Calculated properties

MoNiB2 [P21/m], (010) surface plane, 7.6 Å thick film by r2SCAN+rVV10 → γ_surf 3.61 J/m2